DFT results

With r2SCAN+U, we obtain for NiAgCl2F3 (space group C2/c) a theoretical smallest direct gap of 0.67 eV.
Calculations on Zn2Rh4FeSi (space group P4/mmm) with r2SCAN yield a Re εr at 633 nm wavelength of 6.3 and a dielectric loss factor ε″ at 633 nm wavelength of 24.
Calculations on GaIn2AuBa (space group I4mm) with r2SCAN yield a formation energy from the elements of -0.62 eV/atom.
With r2SCAN+rVV10, we obtain for PbNa2Br4 (space group Cmmm) a single-crystal elastic constant C11 of 27.7 GPa, a single-crystal elastic constant C12 of 6.3 GPa, a single-crystal elastic constant C13 of 13.3 GPa, a single-crystal elastic constant C22 of 33.2 GPa, a single-crystal elastic constant C23 of 8.1 GPa and a single-crystal elastic constant C33 of 33.3 GPa.
Calculations on RuLa2PN (space group P4/nmm) with r2SCAN yield a La 5d PDOS per atom integrated over occupied states of 1.9, a lanthanum 5d band centre (filled states only, Fermi level at zero) of -2.28 eV, a La 4f PDOS per atom integrated over occupied states of 0.2, a lanthanum 4f band centre (filled states only, Fermi level at zero) of -2.21 eV, a Ru 4d PDOS per atom integrated over occupied states of 7.4 and a ruthenium 4d band centre (filled states only, Fermi level at zero) of -2.92 eV.
With HSE06, we obtain for KAlH4 (space group Pnma) a theoretical electronic band gap of 6.22 eV.
With r2SCAN, we obtain for TiLaPO (space group P4/nmm) an unsigned quadrupole coupling constant (QCC) of O of 0.497 MHz and a highest-frequency O NQR line of 0.149 MHz.
Calculations on InCo2CrC (space group P4/mmm) with r2SCAN yield an interband ε2 averaged over 800–2500 nm of 20.
Calculations on NiNdC2 (space group Amm2) with r2SCAN yield a plasma energy of 3.16 eV, an RMS Fermi velocity of 3.60 ×10⁵ m/s, a ρ0 × λ of 19.0 ×10⁻¹⁶ Ω m², a lowest Drude plasma frequency of 2.31 eV, a maximum plasma frequency of 4.17 eV and a product of bulk resistivity and mean free path (ρ0λ) along the optimal axis of 11.1 ×10⁻¹⁶ Ω m².
With r2SCAN+rVV10, we obtain for LiK3Cs4Br8 (space group R-3m) an in-plane (ab) electron effective mass of 0.40 mₑ and an electron effective mass along the c axis of 0.41 mₑ.
Calculations on Ag4TeS5 (space group I4/m) with r2SCAN yield a single-crystal elastic constant C16 of 2.0 GPa.
With r2SCAN, we obtain for Rh2MgSc (space group P4/mmm) a DOS at EF of 0.36 per eV per atom.
With r2SCAN, we obtain for Al5Ti2Zr (space group I4/mmm) a formation energy from the elements of -0.51 eV/atom.
With r2SCAN, we obtain for Sc2Cu3CsS5 (space group Cmcm) a centroid of the occupied S 3p PDOS (E_VBM = 0) of -3.65 eV.
With r2SCAN, we obtain for Ti2Y2SiO9 (space group C2/m) a ρ_calc of 4.59 g/cm^3.
With r2SCAN, we obtain for Pd9TaZr2 (space group P4/mmm) a Vzz at the Zr nucleus of -0.60 ×10²¹ V/m², a η of the EFG at Zr of 0.00, an unsigned quadrupole coupling constant (QCC) of Zr of 2.55 MHz, a highest-frequency Zr NQR line of 0.764 MHz, a Vzz at the Ta nucleus of 5.67 ×10²¹ V/m² and a η of the EFG at Ta of 0.00.
Calculations on Ru5CuAl6 (space group Immm) with r2SCAN yield a Ru 4d partial density of states at the Fermi level per eV per Ru atom of 0.68, a Cu 3d partial density of states at the Fermi level per eV per Cu atom of 0.13 and an Al 3p partial density of states at the Fermi level per eV per Al atom of 0.14.
With r2SCAN, we obtain for V5Ni (space group Cmmm) a nearest-neighbour V–Ni distance of 2.54 Å and a V–V nearest-neighbor distance of 2.54 Å.
With r2SCAN+rVV10, we obtain for Pu2LiNaSe4 (space group Cmcm) a Vzz at the Na nucleus of 0.45 ×10²¹ V/m², a η of the EFG at Na of 0.40, an unsigned quadrupole coupling constant (QCC) of Na of 1.12 MHz, a highest-frequency Na NQR line of 0.575 MHz, a Vzz at the Li nucleus of 0.05 ×10²¹ V/m² and a η of the EFG at Li of 0.66.
Calculations on Nb14WFe (space group P4/mmm) with r2SCAN yield a plasma energy of 6.72 eV, an RMS Fermi velocity of 5.28 ×10⁵ m/s, a ρ0 × λ of 6.23 ×10⁻¹⁶ Ω m², a lowest Drude plasma frequency of 6.64 eV, a maximum plasma frequency of 6.75 eV and a product of bulk resistivity and mean free path (ρ0λ) along the optimal axis of 6.16 ×10⁻¹⁶ Ω m².
Calculations on TiCs2IBr5 (space group I4mm) with r2SCAN+rVV10 shifted to the HSE06 gap yield a n(E ⊥ c) at 589 nm of 2.30 and a real part of the refractive index for E ∥ c at 589 nm of 2.47.
Calculations on Cu2CmO4 (space group I41/a) with r2SCAN+U yield a Vzz at the Cu nucleus of -9.62 ×10²¹ V/m², a η of the EFG at Cu of 0.13, an unsigned quadrupole coupling constant (QCC) of Cu of 51.2 MHz, a highest-frequency Cu NQR line of 25.6 MHz, a Vzz at the O nucleus of 9.70 ×10²¹ V/m² and a η of the EFG at O of 0.62.
With r2SCAN+rVV10, we obtain for SmLaNI2Br (space group C2/m) an intralayer electron effective mass of 1.2 mₑ, an electron DOS mass mde of 1.1 mₑ, an effective density of states at the conduction band edge at 300 K of 3.1e+19 per cm³, a splitting between the lowest and second-lowest conduction bands of 1.29 eV, an effective mass of a hole (m*h) of 2.3 mₑ and a hole eff. mass (in-plane) of 1.6 mₑ.
With r2SCAN+rVV10, we obtain for ZrScY2Sb2 (space group Immm) a maximum ρλ over the transport axes of 35.8 ×10⁻¹⁶ Ω m².
With HSE06, we obtain for Na2KAsO4 (space group Pmn21) a theoretical smallest direct gap of 5.52 eV and a theoretical band gap including spin-orbit coupling of 5.45 eV.
With r2SCAN, we obtain for Cu2SrSeS (space group Cmcm) a L* value of 65, a CIE 1976 a* coordinate of -1, a CIELAB b* (+ yellow, − blue) of 12 and a CIE 1976 a,b chroma of 12.
Calculations on AuPtPdBa6 (space group P-31c) with r2SCAN yield an Au 5d PDOS per atom integrated over occupied states of 9.9 and a gold 5d band centre (filled states only, Fermi level at zero) of -4.61 eV.
Calculations on IF7 (space group Aea2) with r2SCAN+rVV10 yield a ⟨q_Bader⟩(I) of 4.09 e and a ⟨q_Bader⟩(F) of -0.58 e.
Calculations on AlFeCa2PO3 (space group P4/nmm) with r2SCAN yield a B/G ratio of 1.45, a longitudinal speed of sound of 7.31 km s⁻¹, a shear-wave speed cs of 4.38 km s⁻¹, a vm of 4.85 km s⁻¹, a ΘD of 617 K and a minimal lattice thermal conductivity (k_min) of 1.6 W/(m·K).
Calculations on Sc11Pd4Al9 (space group Cmmm) with r2SCAN yield a theoretical electronic band gap of 0.00 eV.
With r2SCAN, we obtain for IrGaBaO6 (space group P312) a mh (∥ ab) of 4.7 mₑ and a hole effective mass along the c axis of 17 mₑ.
With r2SCAN, we obtain for InAu3La (space group Cmcm) a single-crystal elastic constant C11 of 79.8 GPa, a single-crystal elastic constant C12 of 55.5 GPa, a single-crystal elastic constant C13 of 75.6 GPa, a single-crystal elastic constant C22 of 157 GPa, a single-crystal elastic constant C23 of 97.2 GPa and a single-crystal elastic constant C33 of 127 GPa.